Calculated properties

formula & symmetry & theory & remark & magnetic moment [μB/atom] & experiment \\
\hline
SrLa2CoO6 & Cmc21 & r2SCAN+U & - & 0.0 & - \\
Co$_{2}$TaAl & Fm-3m & PBEsol & - & 0.5 & saturation moment per atom = 0.375 μB (L2_1) \\
AgRuTaO$_{5}$ & Pc & r2SCAN & - & 0.0 & - \\
LiHgBi & Pnma & r2SCAN+D4 & - & 0.0 & - \\
HfVZn$_{2}$ & P3m1 & r2SCAN & - & 0.0 & - \\
ScGaHfO$_{5}$ & I4/mmm & r2SCAN & - & 0.0 & - \\
Pa$_{3}$Si & Pm-3n & r2SCAN & the magnetic order is undecided & 1.0 & - \\
Sc2CoP & Amm2 & r2SCAN & - & 0.0 & - \\